Simulation summary

[HSE06+D3(BJ)] V_S–2H complex near the a-HfO₂/monolayer MoS₂ interface, defect depth 1.5 Å from interface 1, host monolayer MoS₂ (remark: one site in one model; its depth differs with its charge; this method missed its lab check): a_iso (95Mo, atom with the most spin, q = -1) = 59.9 MHz
[HSE06+D3(BJ)] interstitial O near the interface of amorphous SiO2 on monolayer MoS2, 0.1 Å into the monolayer MoS2 from interface 1, bonded to 1 S at charge 0, bonded to 1 S at charge -2 (remark: one site in one model; a charge may be bound only by the small cell; this method missed its lab check): a_iso (95Mo, atom with the most spin, q = -1) = 8.6 MHz